First-principles data

ZnNiY<sub>2</sub> (space group Fm-3m, No. 225); r²SCAN; calculated band gap: 0.00 eV
InAuLaCa (space group F-43m, No. 216); PBEsol; electron-phonon resistivity at 300 K: 51.6 μΩ·cm
Ni<sub>5</sub>Ta (space group P-62m, No. 189); PET-OMat-S (machine-learned potential) (remark: without LO-TO splitting); highest optical phonon frequency at Γ: 284 cm^-1
NaAl2S3I (space group Cm), -1.5% biaxial strain in the (001) plane; r²SCAN; strain energy: 2.687 meV per atom; average in-plane normal stress (+ tensile, − compressive): -1.105 GPa
FeMg<sub>3</sub>O<sub>4</sub> (space group Pm-3m, No. 221); mBEEF (remark: not the ground state); average volume per atom: 9.5 Å³/atom
In<sub>5</sub>NP<sub>2</sub>As<sub>2</sub> (space group R3m, No. 160); r²SCAN; average volume per atom: 24.7 Å³/atom
cubic CeO<sub>2</sub>, -2.4% biaxial strain in the (001) plane; PBEsol+SOC; calculated band gap: 1.96 eV [measured: unstrained CeO2 (Fm-3m): band gap = 3.2 eV (bulk)]
Ca3CdO4 (space group Cmmm); HSE06; calculated band gap: 4.19 eV
Sn<sub>2</sub>LiI<sub>5</sub> (space group C2, No. 5), -1% uniaxial strain along [100]; PBEsol; static dielectric constant: 29.1
VTi<sub>3</sub>C<sub>2</sub>Ge<sub>2</sub> (space group P3m1, No. 156); r²SCAN; density of states N(E) averaged over approximately E<sub>F</sub> ± 0.2 eV: 0.563 states/eV per atom
Rh<sub>2</sub>Cr (space group P6<sub>3</sub>/mmc, No. 194), +2% biaxial strain in the (11-20) plane; HSE06; calculated band gap: 0.00 eV
TaW2Nb (space group Pm), on the lattice of TaW2Mo; PBEsol; electron-phonon coupling constant λ: 0.282; average distance an electron travels between collisions at 300 K: 14.64 nm
Al<sub>3</sub>Ag<sub>4</sub> (space group Immm, No. 71), +2% biaxial strain in the (001) plane; WC; calculated band gap: 0.00 eV
AlTi<sub>3</sub>N (space group P4/mbm, No. 127); TM (remark: doubtful: it includes the strain energy of another functional's geometry); enthalpy of formation: -1.00 eV atom⁻¹
Sr<sub>2</sub>SiGeO<sub>6</sub> (space group P2<sub>1</sub>, No. 4); PBEsol; mean high-frequency relative permittivity: 3.124; direction-averaged n(0): 1.768
rutile NbO<sub>2</sub>; LDA (VWN); density of states N(E) averaged over approximately E<sub>F</sub> ± 0.2 eV: 0.492 states/eV per atom